First-principles data

Compound; Space group; Theory; Interband part of Im ε(ω) at a photon energy of 3 eV; Interband part of Im ε(ω) at a photon energy of 5 eV
Au1 Ga2 La1 Rh1; P4/nmm, tetragonal; r²SCAN; 7.5; 6.3
Ag2 Al7 Ba3; R3̄m, rhombohedral; r²SCAN; 13; 4.3